Task: estimate the DFT (r2SCAN) result for cubic MgHfNi4 in F-43m, cubic.
Answer: a 6.770 Å, ρ 9.365 g/cm^3, mean NN distance 2.523 Å, shortest Mg–neighbor distance in the first coordination shell 2.806 Å and maximum distance from Mg to its first-shell neighbors 2.932 Å

Q: What does rVV10 give for cubic Rb2LiNF6 in Fm-3m, cubic?
A: The atomic volume is 13.1 A^3/atom.

Q: What does r2SCAN0 give for tetragonal Ba2TiSnO6 in P4/mmm, tetragonal (P4/mmm site ordering, fraction of unlike pairs = 67%)?
A: The calculated bandgap energy is 5.21 eV.

Task: estimate the rev-vdW-DF2 result for trigonal HfZrTaSe6 in P3m1, trigonal (+1% biaxial strain parallel to (0001), zero out-of-plane strain).
Answer: density of states N(E) averaged over approximately EF ± 0.2 eV 0.334 states/eV per atom, strain energy per atom 1.888 meV per atom and average in-plane normal stress (+ tensile, − compressive) 1.330 GPa

Q: What does DFT (r2SCAN) give for monoclinic AuBiO2 in C2/m, monoclinic?
A: The calculated bandgap energy is 1.15 eV.

Task: estimate the DFT (r2SCAN) result for beta-tin Si.
Answer: density of states N(E) averaged over approximately EF ± 0.4 eV 0.332 states/eV per atom and ΔE relative to P6/mmm -7.62 meV per atom

Q: What does DFT (r2SCAN) give for monoclinic In6S7 in P2_1/m, monoclinic (uniaxial strain ∥ [010]: -0.8%)?
A: The maximum distance from In to its first-shell neighbors is 3.089 Å and the average lateral strain is 0.247 %.

Q: What does r2SCAN+rVV10 give for orthorhombic PbCO3 in Pmmn, orthorhombic (at 8 GPa) (remark: doubtful: two programs disagree under rev-vdW-DF2)?
A: The electron effective mass is 1.23 m0.

Task: estimate the PET-OMAD-S (machine-learned potential) result for Hf4B3C in Pm-3m.
Answer: compression modulus 189 GPa

Q: What does PET-MAD-S 1.6 (machine-learned potential) give for tetragonal Pb3HgTe4 in P4/mmm, tetragonal?
A: The ΔEf is -0.39 eV/atom.

Q: What does TASK give for orthorhombic BaTiO3 in Amm2, orthorhombic (applied [001]–[010] shear of +1.8%) (remark: doubtful)?
A: The orientationally averaged effective hole mass (harmonic average) is 1.319 m0.

Q: What does MACE-MPA-0 (machine-learned potential) give for infinite-layer LaNiO2 (uniaxial strain ∥ [001]: +2.4%)?
A: The atomic volume is 13.6 A^3/atom.

Task: estimate the LAK result for monoclinic BaPbGa4O8 in Pm, monoclinic (remark: doubtful: it includes the strain energy of another functional's geometry).
Answer: ΔEf -2.27 eV/atom

Task: estimate the LAK result for HfSnO4 in P4/nmm (remark: doubtful: it includes the strain energy of another functional's geometry).
Answer: ΔEf -2.76 eV/atom

Task: estimate the MEAM (force field) result for orthorhombic Mn5Ni in Pmmm, orthorhombic.
Answer: lowest optical phonon frequency at Γ (imaginary shown as negative) -84.50 cm^-1

Q: What does PET-OMAD-S (machine-learned potential) give for monoclinic RbAgCdS2 in P2/c, monoclinic?
A: The lowest optical phonon frequency at Γ (imaginary shown as negative) is 27.63 cm^-1.

Q: What does PBEsol+DMFT give for B2 MnPd in Pm-3m (+2.4% biaxial strain in the (001) plane, other dimensions held) (remark: not the ground state)?
A: The maximum dynamically screened moment of a d shell in the paramagnetic state is 3.987 μB and the highest instantaneous on-site magnetic moment of the d electrons is 4.062 μB.

Task: estimate the BEEF-vdW result for trigonal Co4Pd3Ni3 in P3m1, trigonal (uniaxial strain ∥ [11-20]: -1%).
Answer: net magnetic moment μ 0.98 Bohr magnetons per atom

Task: estimate the PET-OMat-S (machine-learned potential) result for Cd2HgS2Te in I-4m2.
Answer: arithmetic mean of the Voigt and Reuss shear moduli 14.76 GPa, Hill-averaged Young's modulus 39.90 GPa, elastic constant C11 74.05 GPa, elastic constant C12 24.71 GPa, elastic constant C13 38.29 GPa and elastic constant C33 54.79 GPa

Q: What does HSEsol give for tetragonal ZnLuAlSe4 in I-4, tetragonal?
A: The strong-absorption edge at α = 10 × 10⁴ cm⁻¹ is 4.038 eV, the R at 589 nm is 19.45 %, the real refractive index (589 nm) is 2.578, the imaginary refractive index (589 nm) is 0.000, the real refractive index (193 nm) is 2.330 and the imaginary refractive index (193 nm) is 2.095.

Q: What does SCAN give for rhombohedral ordered Ge0.5Si0.5C in R3m, rhombohedral (remark: doubtful: it includes the strain energy of another functional's geometry)?
A: The ΔEf is 0.28 eV/atom.

Q: What does DFT (LDA) give for tetragonal S in I4/mmm, tetragonal (at 1 GPa)?
A: The density of states N(E) averaged over approximately EF ± 0.2 eV is 0.319 states/eV per atom and the average electron speed at the Fermi level is 8.960 10⁵ m/s.

Task: estimate the DFT (LDA) result for rhombohedral AgZnSeH in R-3m, rhombohedral.
Answer: ΔEf -0.02 eV/atom

Q: What does DFT-PBEsol give for orthorhombic TiNi3Au2 in Cmmm, orthorhombic?
A: The compression modulus is 199 GPa.